DFT results

a-SiO2 (4.1 OH/nm²), MoO2Cl2 adsorbed on a full inhibitor layer of bis(dimethylamino)dimethylsilane (bound by SiMe2(NMe2)2 + H* → SiC4H12N* + C2H7N; 2.1 per nm²), in-plane cell area 1.45 nm² by HSE06-D3(BJ)//r2SCAN+rVV10 (remark: not checked against measurements; one patch of a glass that a learned potential made; the slab has a lower form) → adsorption energy for molecular (undissociated) adsorption, negative if favorable -0.84 eV